First-principles data

With HSE, we obtain for LaLiOTe (space group #129) a computed VBM–CBM gap of 2.9 eV.
Calculations on Al4ZnCu3La2 (space group #115) with r²SCAN yield a bulk modulus of 87 GPa.